We ran optB88-vdW//r2SCAN+rVV10 on the reaction SiMe2(nBu)(NMe2) → C8H20NSi* + H* (by C-H scission, on the surface's metal atoms; SiMe2(nBu)(NMe2) = butyl(dimethylamino)dimethylsilane) on clean TiN (100) facet (surface cell area 1.16 nm²) (remark: not checked against measurements) and found that its reaction energy (from the separated reactants to the adsorbed products) is -1.20 eV.
We ran r2SCAN+rVV10//rev-vdW-DF2 on Mo(N(CH3)2)2* → Mo(N(CH3)2)* + N(CH3)2* on the Mo(321) surface (remark: this method puts whole depositions too far uphill) and found that its reaction energy (each species adsorbed separately) is -0.48 eV.
When the reaction O-H* + Hf(NMe2)4 → O-Hf(NMe2)3* + HNMe2 (Hf(NMe2)4 = tetrakis(dimethylamido)hafnium) at a full inhibitor layer of 3-hexyne (bound by hexyne + H* → C6H11*; 2.5 per nm²) on amorphous HfO2 with 6.7 OH per nm² (1.19 nm² cell) is calculated with ωB97M-V//r2SCAN+rVV10 (remark: not checked against measurements; a surface atom is drawn up, over an unknown barrier; one patch of a glass that a learned potential made), the reaction energy (from the separated reactants to the adsorbed products) is -0.43 eV and the reaction energy (from the separated reactants to the separated products) is 0.15 eV.
We ran r2SCAN+rVV10//rev-vdW-DF2 on CH3CH2CH2C(ads) → CH3CH2CHC(ads) + H(ads) on Si-terminated CoSi2(111) (remark: not checked against measurements) and found that its reaction energy (each species adsorbed separately) is -0.16 eV.
When the reaction O-H* + HfCpCl3 → O-Hf(C5H5)Cl2* + HCl (HfCpCl3 = trichloro(cyclopentadienyl)hafnium) on native oxide of molybdenum, modeled as amorphous MoO3 with 4.1 OH per nm² (surface cell area 1.46 nm²) is calculated with HSE06-D3(BJ)//r2SCAN+rVV10 (remark: not checked against measurements; one patch of a glass that a learned potential made), the reaction energy (from the separated reactants to the adsorbed products) is -0.47 eV, the reaction energy (from the separated reactants to the separated products) is 0.10 eV and the desorption energy of the gaseous product is 0.57 eV.
We ran RPBE//rev-vdW-DF2 on splitting of Ir(CH2CHCH2)(CO)3* into co-products Ir(CH2CHCH2)(CO)2* and CO* on the (111) face of iridium (remark: this method puts whole depositions too far uphill; a bond is so stretched that an adsorbate may be little more than its pieces; a ligand is bound by another atom than usual) and found that its reaction energy (each species adsorbed separately) is -1.06 eV.
We ran RPBE//rev-vdW-DF2 on the dissociation of adsorbed CCHCCHCHCHCO into adsorbed CCHCHCHCCHC and O on Rh(111) (remark: not checked against measurements) and found that its reaction energy (each species adsorbed separately) is -0.03 eV.
We ran optB88-vdW//rev-vdW-DF2 on the reaction CH3C(CH3)(O)NC(CH3)N* → CH3C(CH3)O* + CH3C(N)N* on Cu(111) (remark: not checked against measurements) and found that its reaction energy (each species adsorbed separately) is 1.00 eV.
We ran rev-vdW-DF2 on the dissociation of adsorbed W(OH)F4 into adsorbed WOF4 and H on W(110) (remark: this method puts whole depositions too far uphill) and found that its reaction energy (each species adsorbed separately) is -0.82 eV.
We ran HSE06-D3(BJ)//r2SCAN+rVV10 on the reaction Ru(tmm)(CO)3 → Ru(tmm)(CO)2* + CO (Ru(tmm)(CO)3 = tricarbonyl(trimethylenemethane)ruthenium) at a full inhibitor layer of butanethiol (bound by BuSH + OH* → C4H9S* + H2O; 3.0 per nm²) on hydroxylated monoclinic ZrO2(-111), with 4.5 bridging OH per nm² (1.33 nm² cell) (remark: not checked against measurements; a spectator ligand has slipped on or left its metal; the separated products may be too high) and found that its reaction energy (from the separated reactants to the separated products) is 1.27 eV.
When AlBrCl2(ads) → AlCl2(ads) + Br(ads) on Al-terminated Al3Ta(110) is calculated with optB88-vdW//rev-vdW-DF2 (remark: this method puts whole depositions too far uphill), the reaction energy (each species adsorbed separately) is 0.42 eV.
When the reaction Hf(NMe2)4 → Hf(NMe2)3* + NMe2* (with further changes of bonds; Hf(NMe2)4 = tetrakis(dimethylamido)hafnium) on hydroxylated wz-ZnO(0001) slab with a bridging OH surface density of 5.6 nm⁻² (surface cell area 1.08 nm²) is calculated with HSE06-D3(BJ)//r2SCAN+rVV10 (remark: not checked against measurements; other bonds change too; the polar slab has an unscreened field), the reaction energy (from the separated reactants to the adsorbed products, with the surface annealed) is -4.21 eV.